First-principles data

Calculations on TaNb₂P₃ (space group I4₁md) with MACE-MPA-0 (machine-learned potential) yield a Hill-averaged shear modulus GH of 117.8 GPa, a polycrystalline Young's modulus (Hill) of 297.1 GPa, a single-crystal elastic constant C11 of 378.1 GPa, a single-crystal elastic constant C12 of 149.4 GPa, a single-crystal elastic constant C13 of 130.7 GPa and a single-crystal elastic constant C33 of 302.9 GPa.